First-principles data

BC8 silicon (0 0 1) (H-passivated thin film, t = 10.0 Å) was studied in PBE+rVV10L, where its E_vac − E_CBM equals 3.88 eV.

The (11-20) surface of MgHgSeTe (R3m) (8.9 Å film) was studied in r²SCAN, where its E_vac − E_CBM equals 4.11 eV.

ordered Ga0.6Al0.4Sb (1 0 0) (Imm2, orthorhombic) (6.5 Å slab) was studied in r²SCAN, where its E_vac − E_CBM equals 4.68 eV.

Al5GaSb6 (0 1 0) (Cm, monoclinic) (19.8 Å slab) was studied in r²SCAN, where its E_vac − E_CBM equals 4.06 eV.